VMnCoNi (space group Pmmm, No. 47)
functional: PBEsol
remark: doubtful
ΘD (elastic): 569.6 K

Nb2Mn (space group I4/mmm)
functional: HSE06
ΘD (elastic): 451.3 K